DFT results

With HSE06@PBE, we obtain for orthorhombic ZnSiN2 a calculated smallest direct gap of 5.214 eV.

Calculations on a (001)-oriented film of Ti3GaAl2 (~14 Å thick ({101} of the parent tetragonal lattice), outermost Al replaced by Sn) with PBE yield a work function of 4.21 eV.

With PBE, we obtain for InGaAl4N6 (space group Cm) an electron effective mass of 0.27 electron masses.

With PBE, we obtain for a (0001)-oriented Ni2In3 surface (space group P-3m1) (10.7 Å thick layer) a density of states within about 0.2 eV of the Fermi level of 0.524 states/eV per atom.